We ran r2SCAN+rVV10 on HgGaSCl (space group P3m1) and found that its energy spacing of the two uppermost valence bands is 2.77 eV.

When Sr6ZnGa (space group No. 139) is calculated with DFT-r2SCAN, the avg. Bader vol. (Sr) is 38.7 Å³, the avg. Bader vol. (Zn) is 49.1 Å³ and the avg. Bader vol. (Ga) is 53.4 Å³.

When EuYbCd2Sn2 (space group No. 156) is calculated with DFT-r2SCAN, the magnetic moment is 0.00 Bohr magnetons per atom.

When austinite CaZn(AsO4)(OH) is calculated with r2SCAN shifted to the HSE06 gap, the direct absorption edge (α = 1 μm⁻¹) is 5.74 eV, the calculated absorption onset relative to the band gap is 0.87 eV, the direct absorption edge (α = 10 μm⁻¹) is 6.45 eV, the direct contribution to the absorption coefficient at 589 nm is 0.00 per μm and the photovoltaic efficiency limit of a 0.5 μm film from direct optical transitions is 0.0 %.

We ran DFT-r2SCAN on Ag3PdBr2Cl6 (space group No. 12) and found that its bromine site moment is 0.06 μB.

We ran r2SCAN+rVV10 on C20H24CuN18O8 (space group No. 2) and found that its magnetic moment is 0.01 Bohr magnetons per atom.

When MoRuZn (space group No. 107) is calculated with DFT-r2SCAN, the wavelength of the reflectance dip is 560 nm and the reflectivity at the bottom of the spectral dip is 52 %.

When Ag3Bi (space group No. 194) is calculated with DFT-r2SCAN, the absorption cross section per unit volume of a small sphere in water from 400 to 700 nm is 19 μm²/μm³ and the absorption cross section per unit volume of a small sphere in water from 700 to 1350 nm is 3.6 μm²/μm³.

When Cd2PAt (space group No. 122) is calculated with r2SCAN+rVV10, the principal EFG component Vzz at the Cd site is -25.7 ×10²¹ V/m², the electric field gradient asymmetry η at the cadmium nucleus is 0.33, the principal EFG component Vzz at the P site is 0.72 ×10²¹ V/m², the electric field gradient asymmetry η at the phosphorus nucleus is 0.00, the principal EFG component Vzz at the At site is -15.9 ×10²¹ V/m² and the electric field gradient asymmetry η at the astatine nucleus is 0.00.

When Cs3Al2H9 (space group No. 194) is calculated with DFT-r2SCAN, the average volume per atom is 18.0 Å3/atom.

We ran DFT-HSE06 on CuN4S4Cl2 (space group Pnma) and found that its highest Cu on-site moment magnitude within atom-centered spheres is 0.66 μB and its highest Cl on-site moment magnitude within atom-centered spheres is 0.14 μB.

We ran DFT-HSE06 on Sr2W3O10 (space group C2/m) and found that its calculated Eg (direct) is 0.87 eV.